First-principles data

| compound | symmetry | functional | resistivity times mean free path along worst axis [×10⁻¹⁶ Ω m²] |
|---|---|---|---|
| Ti₃MoRh₂ | P4/mmm, No. 123 | r²SCAN | 20.9 |
| MgCu₂As₂ | I4/mmm, No. 139 | r²SCAN | 17.0 |
| Cu₇Au₃Al₄ | C2/m, No. 12 | r²SCAN | 11.6 |
| SrAuGe | Pmmm, No. 47 | r²SCAN | 24.3 |